Calculated properties

r2SCAN+rVV10 run on one Fe atom on a free-standing 1H-WS2 sheet with an O impurity on one S site of the upper surface, adatom binding site reached from the lower side (remark: this method missed its lab check) finished: height above the mid-plane of the sheet = -2.54 Å
B2GP-PLYP-D3(BJ)//ωB97X-D3(BJ) run on gaseous AlH3(py), name: trihydrido(pyridine)aluminium (remark: not checked against measurements) finished: IP_vert = 9.40 eV, IE_ad = 8.26 eV, vertical electron affinity EA_v = 0.28 eV, adiabatic electron affinity EA_ad = 0.70 eV, anion vertical electron detachment energy (VEDE) = 0.94 eV
PBE0-D3(BJ)//ωB97X-D3(BJ) run on loss of I⁻ from CHI on gas-phase electron attachment to leave neutral CH (remark: not checked against measurements; a ground state's spin is unsure) finished: minimum energy thermochemically required for the reaction at 0 K = -0.16 eV
r2SCAN with semicore states run on InGaZnO4 (amorphous, low density, 5.53 g/cm³), O atom (bonded to 1 Ga and 2 Zn at 1.81 to 1.95 Å), no defects, quench #6 (remark: such values missed their lab check; a learned potential made the glass) finished: C_Q(¹⁷O) = 4.28 MHz